Calculated properties

ωB97M-V/SMD//B3LYP-D4 with 12 explicit outer waters and a learned potential's vibrations gives the aqueous conversion of [InF4(H2O)2]⁻ (octahedral, singlet) to [InF4(H2O)3]⁻ (pentagonal bipyramidal, singlet) (balanced by liquid water) (remark: not checked against measurements; unsure by about 10 kJ/mol) a ΔG°(25 °C) of 50.0 kJ/mol. LAK on r2SCAN geometries gives an O atom (bonded to 1 In, 1 Ga and 1 Zn; 2.84 Å from the defect) at interstitial H (charge -1; as H on metal; nearest metals Ga at 1.6 Å, Zn at 2.0 Å, In at 2.7 Å, Zn at 3.0 Å and Zn at 3.3 Å) in amorphous 4:2:3 indium-gallium-zinc oxide (remark: such values missed their lab check; a learned potential made the glass; usually not the lowest form at this charge) an electric quadrupole coupling constant C_Q of the O-17 nucleus of 6.10 MHz.